Simulation summary

In5Al2P7 (P1), Ge substituting for In (site 2 of 5), 1 in 10
functional: WC
remark: doubtful: it includes the strain energy of another functional's geometry
ΔE$_{sub}$: 1.09 eV

rhombohedral Sc$_{2}$Zn$_{2}$O$_{5}$ (R3m), lead-on-scandium substitution (Pb$_{Sc}$) (5-fold site), substituted fraction x = 1/8
functional: PET-OMat-S (machine-learned potential)
ΔE$_{sub}$: 8.04 eV

cubic SrPdP (P2$_{1}$3), cobalt-on-palladium substitution (Co$_{Pd}$), substituted fraction x = 1/8
functional: DFT-r2SCAN
density of states within about 0.4 eV of the Fermi energy: 0.391 states/eV per atom

triclinic Ga$_{3}$Al$_{2}$InSb$_{3}$As$_{3}$ (P1)
functional: TASK
onset energy of strong light absorption (abs. coeff. 10/μm): 2.415 eV
R at 589 nm: 31.46 %
refractive index at 589 nm: 3.532
extinction coefficient at 589 nm: 0.270
refractive index at 193 nm: 1.475
extinction coefficient at 193 nm: 2.621

monoclinic Sr$_{3}$Pd$_{8}$Au (C2/m), neutral missing palladium atom (v$_{Pd}$) (6-fold site), 36-atom supercell
functional: r²SCAN+SOC
density of states within about 0.4 eV of the Fermi energy: 0.554 states/eV per atom

orthorhombic MgLa$_{3}$Pt$_{2}$AuIn$_{2}$ (Amm2), (010) face, 13.2-Å-thick slab
functional: DFT-HSE06
density of states within about 0.2 eV of the Fermi energy: 0.588 states/eV per atom

rhombohedral CsLi$_{2}$BiBr$_{6}$ (R$\bar{3}$), titanium-on-bismuth substitution (Ti$_{Bi}$), substituted fraction x = 1/4
functional: BEEF-vdW
total spin moment m$_{s}$ of the cell: 0.998 Bohr magnetons
max. atomic spin moment m$_{s}$: 0.913 Bohr magnetons

SrPt2CuGa (I-4m2), (100) surface, 4.2 Å film
functional: DFT-r2SCAN
average nearest-neighbor distance ⟨d$_{NN}$⟩: 2.589 Å
distance between the top and bottom atomic planes of the slab: 1.994 Å
smallest interatomic separation: 2.459 Å